Calculated properties

SiGe in No. 115; AM05; onset of the high-absorption region (α ≥ 10/μm) 1.854 eV; reflectivity at 589 nm 47.81 %; n at 589 nm 5.215; 589 nm extinction coefficient 1.159; n at 193 nm 0.740; 193 nm extinction coefficient 2.619
Ti4MnAg3 in P4/mmm; RPA@PBEsol (remark: doubtful: it includes the strain energy of another functional's geometry); formation energy -0.03 eV per atom
Al7N3As3Sb in No. 44; PET-OMAD-S (machine-learned potential); GH 45.76 GPa; aggregate Young's modulus Y (VRH) 119.5 GPa; VRH Poisson's ratio 0.306; longitudinal wave speed cL in a polycrystal 6.379 km s⁻¹; vt (polycrystal) 3.374 km s⁻¹; Debye temperature from elastic constants 436.4 K
C2H6N4Se2 in No. 14; DD-RSH-CAM; computed energy gap 3.18 eV
CrPd8 in No. 139, without spin polarization; rVV10; D(E) averaged from about 0.4 eV below to about 0.4 eV above EF 1.558 states/eV per atom
YCo2Ge2 in I4/mmm; PBEsol+U; D(E) averaged from about 0.2 eV below to about 0.2 eV above EF 0.649 states/eV per atom
PoCl2 in No. 225; DFT (PBEsol); D(E) averaged from about 0.2 eV below to about 0.2 eV above EF 1.013 states/eV per atom; average Fermi velocity 4.728 10⁵ m/s; E − E(P4/mmm) 196.6 meV atom⁻¹
PbCd4Se5 in No. 44, uniaxial [001] strain of -4.5%; DFT (PBEsol); computed minimum direct band gap 1.418 eV